Computed values

Formula & System & Functional & Remark & Result \\
\hline
alpha-phase Al$_2$O$_3$ with a clean exposed (0001) plane & ordered monolayer of the thiol C11H22S (R-SH → RS* + H*, R = undec-10-enyl, H* on a surface anion), 2.56 molecules per nm², 1 per cell & rev-vdW-DF2 & this kind of calculation missed its lab check; such changes were mostly too negative & change in work function on coating (the step in the vacuum level, with no band bending) 0.70 eV \\
bare Mo(110) & ordered monolayer of the sulfonic acid C8H18O3S (R-SO3H → RSO3* + ½ H2, R = octyl), 3.58 molecules per nm², 1 per cell & r2SCAN+rVV10 on rev-vdW-DF2 geometries & this kind of calculation missed its lab check; such changes were mostly too negative & change in work function on coating -2.85 eV \\
clean W(110) single-crystal surface & ordered monolayer of the sulfonic acid C4H10O3S (R-SO3H → RSO3* + ½ H2, R = butyl), 4.04 molecules per nm², 2 per cell & rev-vdW-DF2 & this kind of calculation missed its lab check; such changes were mostly too negative & change in work function on coating -3.32 eV \\
bare (101)-oriented anatase TiO$_2$ substrate & ordered monolayer of the phosphonic acid C18H39O3P (R-PO(OH)2 → RPO3H* + H*, R = octadecyl, H* on a surface anion), 5.17 molecules per nm², 2 per cell & optB88-vdW on rev-vdW-DF2 geometries & this kind of calculation missed its lab check; such changes were mostly too negative; protons moved, so the layer isn't quite the equation's product & change in work function on coating (the step in the vacuum level, with no band bending) -1.45 eV \\
clean Cu(100) single-crystal surface & ordered monolayer of the phosphonic acid C12H27O3P (R-PO(OH)2 → RPO3H* + ½ H2, R = dodecyl), 4.51 molecules per nm², 2 per cell & optB88-vdW on rev-vdW-DF2 geometries & this kind of calculation missed its lab check; such changes were mostly too negative; noisy by about 0.05 eV & change in work function on coating -0.79 eV \\
bare TiN(100) & ordered monolayer of the phosphonic acid C4H11O3P (R-PO(OH)2 → RPO3H* + ½ H2, R = butyl), 3.74 molecules per nm², 1 per cell & r2SCAN+rVV10 on rev-vdW-DF2 geometries & this kind of calculation missed its lab check; such changes were mostly too negative & change in work function on coating 0.56 eV \\
α-cristobalite SiO$_2$(101) slab with a single-silanol surface coverage of 4.9 per nm² & ordered monolayer of the silanetriol C4H12O3Si (O-H* + R-Si(OH)3 → O-Si(OH)2R* + H2O, R = butyl), 2.45 molecules per nm², 1 per cell & rev-vdW-DF2 & this kind of calculation missed its lab check; such changes were mostly too negative; the silanes aren't cross-linked & change in work function on coating (the step in the vacuum level, with no band bending) -0.03 eV \\
unmodified HfO$_2$($\bar{1}$11) in the monoclinic phase & ordered monolayer of the carboxylic acid C12H24O2 (R-COOH → RCOO* + H*, R = undecyl, H* on a surface anion), 4.58 molecules per nm², 2 per cell & BEEF-vdW on rev-vdW-DF2 geometries & this kind of calculation missed its lab check; such changes were mostly too negative & change in work function on coating (the step in the vacuum level, with no band bending) -1.30 eV \\
clean Ag(111) single-crystal surface & ordered monolayer of the carboxylic acid C9H18O2 (R-COOH → RCOO* + ½ H2, R = octyl), 4.63 molecules per nm², 1 per cell & rev-vdW-DF2 & this kind of calculation missed its lab check; such changes were mostly too negative & change in work function on coating -0.49 eV \\
bare (111) surface of Cu$_2$O & ordered monolayer of the sulfonic acid C18H38O3S (R-SO3H → RSO3* + H*, R = octadecyl, H* on a surface anion), 4.84 molecules per nm², 3 per cell & rev-vdW-DF2 & this kind of calculation missed its lab check; such changes were mostly too negative; a non-stoichiometric surface may be more stable; not every molecule is bonded to the surface; protons moved, so the layer isn't quite the equation's product; includes a rearrangement of the surface & change in work function on coating (the step in the vacuum level, with no band bending) -1.43 eV \\
unmodified WO$_3$(001) in the monoclinic phase & ordered monolayer of the amine C18H39N (R-NH2 → RNH2*, R = octadecyl), 1.84 molecules per nm², 1 per cell & BEEF-vdW on rev-vdW-DF2 geometries & this kind of calculation missed its lab check; such changes were mostly too negative & change in work function on coating (the step in the vacuum level, with no band bending) -1.27 eV \\
bare Ru(0001) & ordered monolayer of the carboxylic acid C5H10O2 (R-COOH → RCOO* + ½ H2, R = butyl), 5.29 molecules per nm², 1 per cell & rev-vdW-DF2 & this kind of calculation missed its lab check; such changes were mostly too negative & change in work function on coating -1.86 eV \\
bare Au(111) & ordered monolayer of the phosphonic acid C12H27O3P (R-PO(OH)2 → RPO3* + H2, R = dodecyl), 4.58 molecules per nm², 1 per cell & r2SCAN+rVV10 on rev-vdW-DF2 geometries & this kind of calculation missed its lab check; such changes were mostly too negative; without the herringbone reconstruction & change in work function on coating 0.29 eV \\
unmodified ZrO$_2$($\bar{1}$11) in the monoclinic phase & ordered monolayer of the phosphonic acid C11H25O3P (R-PO(OH)2 → RPO3H* + H*, R = undecyl, H* on a surface anion), 4.51 molecules per nm², 2 per cell & BEEF-vdW on rev-vdW-DF2 geometries & this kind of calculation missed its lab check; such changes were mostly too negative; a proton has passed between the heads, so the equation gives their average form & change in work function on coating (the step in the vacuum level, with no band bending) -0.72 eV \\